When CaLa2Te3 in P-3m1 (+5.4% shear strain between [0001] and [1-100]) is calculated with HSE03, the DOS within ~0.2 eV of E$_{F}$ is 0.343 states/eV per atom, the ΔE vs. the undeformed cell is 12.95 meV atom⁻¹ and the τ$_{shear}$ is 2.342 GPa.